Calculated properties

| compound | space group | system | method | remark | result | lab value |
|---|---|---|---|---|---|---|
| Cu (copper) | Fm-3m | P trapped at a vacancy, P coordinated by 12 Cu, vacancy formation energy included, P from PH3 releasing H2 | RPBE on rescaled r2SCAN geometries | not checked against measurements | solution energy without ZPE correction 0.39 eV; energy of solution corrected for zero-point vibrations using r2SCAN frequencies 0.20 eV | - |
| GaP (gallium phosphide) | - | iron incorporated on the gallium sublattice | HSE | less sure for a partly filled d or f shell; this method missed its lab check | transition level ε(0/−) measured from the VBM 0.68 eV; transition level ε(0/−) measured down from the CBM 1.58 eV | GaP (F-43m): defect level above the valence band 0.82 eV (for Fe, first acceptor, substitutional, DLTS), defect level below the conduction band 0.26 eV (for Fe, acceptor, one of two levels) |
| reaction in which HO2⁻ in water oxidizes the silicon–silicon bond of the Si model cluster Si(SiH3)F2-SiH3 | - | multistep oxidation in 1 M etchant with 3 extra explicit solvent waters | ωB97M-V/SMD//B3LYP-D4 | this method missed its lab check; no saddle was found, so a constrained structure stands in for it | electronic energy of the first transition state (Si-O bond formation) relative to the separated reactants -35.0 kJ/mol | - |
| Hf-doped ZnO (P63mc, 2.78% of Zn sites substituted, 1.2×10²¹ cm⁻³) | - | periodic neutral impurities, r2SCAN lattice of the undoped host, spin-orbit coupling neglected | HSE06 on r2SCAN geometries | not checked against measurements | EV(doped) − EV(undoped) with the host cores aligned -0.020 eV; spectral weight PKm(k) of the valence band edge state 83 %; Hf-projected weight of the valence-band edge 0.1 %; host-core-aligned shift of the conduction band minimum (CBM) with doping -0.269 eV; spectral weight PKm(k) of the conduction band edge state 99 %; Hf character of the CBM 1.6 % | - |